Simulation summary

[r2SCAN+rVV10] I41/amd In2S3(001) on P-421m BaSe3(001): work of separation (WoS) = 0.32 J/m^2, shortest interatomic distance across the interface = 2.88 angstrom, interfacial dipole energy = 0.64 eV